First-principles data

We ran PBEsol on the band of the antisymmetric C-H stretch of CH3 bonded to Ga (4 modes per cell) at the reacting site after the step O-SiMe3* + GaMe3 → O-GaMe2* + SiMe4 (earlier: SiMe3(NMe2) binds at O-H and loses NMe2 as HNMe2) on α-cristobalite SiO2(101) with 4.9 single silanols per nm² (1.6 nm² cell) (remark: such values missed their lab check in r2SCAN+rVV10; the product may have lower forms) and found that its harmonic vibrational frequency (intensity-weighted average) is 3055 cm⁻¹.